{"compound": "Mn2IrZn2PtAl2", "space_group": "P-4m2", "method": "HSEsol", "density of states N(E) averaged over approximately EF ± 0.2 eV [states/eV per atom]": 0.282, "near-EF spin polarization [%]": -16.31, "largest on-site spin moment [μ_B]": 4.072}
{"compound": "Pt₄YCa₃", "space_group": "I4/mmm", "method": "AM05", "density of states N(E) averaged over approximately EF ± 0.2 eV [states/eV per atom]": 0.312}
{"compound": "PtAu₅", "space_group": "P6̄2m", "method": "r2SCAN+SOC", "density of states N(E) averaged over approximately EF ± 0.2 eV [states/eV per atom]": 0.336}
{"compound": "PbFeCu", "space_group": "P4/nmm", "method": "SCAN+rVV10", "density of states N(E) averaged over approximately EF ± 0.2 eV [states/eV per atom]": 0.596, "near-EF spin polarization [%]": -41.33, "largest on-site spin moment [μ_B]": 2.861}
{"compound": "VSnS₂Se₂", "space_group": "P3̄m1", "method": "LDA", "density of states N(E) averaged over approximately EF ± 0.2 eV [states/eV per atom]": 0.334, "near-EF spin polarization [%]": 18.54, "VRH shear modulus G [GPa]": 26.96, "E_VRH [GPa]": 65.84, "single-crystal elastic constant C11 [GPa]": 123.0, "single-crystal elastic constant C12 [GPa]": 19.97}
{"compound": "Pd₂NpSi₂", "space_group": "I4/mmm", "system": "(110)-plane biaxial strain: +2.4%", "method": "PBEsol", "remark": "not the ground state", "density of states N(E) averaged over approximately EF ± 0.2 eV [states/eV per atom]": 1.714, "near-EF spin polarization [%]": 66.98, "ΔE vs. the undeformed cell [meV/atom]": 10.70, "mean in-plane stress σ∥ (positive = tensile) [GPa]": 4.906}
{"compound": "CoFePt₂", "space_group": "Imm2", "method": "LDA", "density of states N(E) averaged over approximately EF ± 0.2 eV [states/eV per atom]": 1.115, "avg. Fermi velocity vF [10⁵ m/s]": 2.440, "near-EF spin polarization [%]": -45.60, "largest on-site spin moment [μ_B]": 2.790, "MCA energy (positive for easy-axis anisotropy) [meV/atom]": -0.685, "magnetocrystalline anisotropy energy density (positive for an easy axis) [MJ/m³]": -8.515}
{"compound": "Mn₂BaSi₂", "space_group": "I4/mmm", "method": "vdW-DF2", "density of states N(E) averaged over approximately EF ± 0.2 eV [states/eV per atom]": 0.678, "largest on-site spin moment [μ_B]": 2.752}
{"compound": "B2 GaCo", "space_group": "Pm3̄m", "system": "(111)-plane biaxial strain: +1.5%", "method": "PBEsol", "density of states N(E) averaged over approximately EF ± 0.2 eV [states/eV per atom]": 0.720, "avg. Fermi velocity vF [10⁵ m/s]": 2.582, "ΔE vs. the undeformed cell [meV/atom]": 5.350, "mean in-plane stress σ∥ (positive = tensile) [GPa]": 5.777}
{"compound": "Sn₂InPd₄Sb", "space_group": "Pmm2", "system": "at the lattice parameters of Ni₄InSn₂Sb", "method": "AM05", "density of states N(E) averaged over approximately EF ± 0.2 eV [states/eV per atom]": 0.348}
{"compound": "NbAu5", "space_group": "Cmmm", "system": "+1% biaxial strain in the (001) plane", "method": "r2SCAN", "density of states N(E) averaged over approximately EF ± 0.2 eV [states/eV per atom]": 0.778, "ΔE vs. the undeformed cell [meV/atom]": 0.803, "mean in-plane stress σ∥ (positive = tensile) [GPa]": 0.767}
{"compound": "AuAg₃La₄", "space_group": "P4/mmm", "method": "HSE06", "density of states N(E) averaged over approximately EF ± 0.2 eV [states/eV per atom]": 0.596}
{"compound": "Pt₃Rh₂Fe", "space_group": "Cm", "system": "at the lattice parameters of FeCo₂Pt₃", "method": "r2SCAN", "remark": "doubtful", "density of states N(E) averaged over approximately EF ± 0.2 eV [states/eV per atom]": 1.114, "near-EF spin polarization [%]": -4.49, "largest on-site spin moment [μ_B]": 3.055}
{"compound": "PdCuMg₄Ge₂", "space_group": "P6̄m2", "system": "+2% [11̄00] uniaxial strain, lateral dimensions fixed", "method": "PBEsol", "density of states N(E) averaged over approximately EF ± 0.2 eV [states/eV per atom]": 0.360, "ΔE vs. the undeformed cell [meV/atom]": 2.273, "σ (uniaxial, tension positive) [GPa]": 2.240}
{"compound": "RhIrV₂", "space_group": "Cmmm", "system": "under +5.4% shear between [100] and [001]", "method": "HSE06", "density of states N(E) averaged over approximately EF ± 0.2 eV [states/eV per atom]": 0.227}
{"compound": "Mo₃V₃Ge₂", "space_group": "Pmm2", "method": "PBEsol", "density of states N(E) averaged over approximately EF ± 0.2 eV [states/eV per atom]": 0.413}